First-principles data

We ran optB88-vdW on alpha-GeSe (Pnma) and found that its hole mass (harmonic mean over directions) is 0.392 m_e.
When Al2PAs (R3m, rhombohedral) (pressurized to 2 GPa) is calculated with LDA, the hole mass (harmonic mean over directions) is 0.282 m_e.
When LiHV2O6 (R3, rhombohedral) is calculated with PBE (remark: doubtful), the hole mass (harmonic mean over directions) is 3.117 m_e.
When GeSi3O8 (C2/m) (+1% biaxial strain in the (001) plane) is calculated with PBE+D3(BJ), the hole mass (harmonic mean over directions) is 1.281 m_e.